First-principles data

Crystal	Space group	Case	Theory	Remark	Total spin moment per cell [μB]	Maximum spin magnetic moment on a single atom [μB]
GeSi2N4	Cc, no. 9	neutral missing Si atom (site 1 of 2), 28-site supercell	PBE	-	4	0.467
half-Heusler NiScSb	-	neutral Sc-on-Ni antisite, 24-site supercell	r2SCAN+rVV10	doubtful	0.407	0.070
AlIn2Sb3	P3m1, no. 156	Cd substitutional on Al, 1 out of 4	LDA	doubtful	0.000	0.000
ordered Cd0.5Zn0.5Se0.5Te0.5	P3m1, no. 156	vanadium substitutional on Zn (next to 1 Se and 3 Te), 1 out of 8	r2SCAN	doubtful: the moment doesn't fit the electron count, so bands are partly filled on this k-mesh	2.889	2.417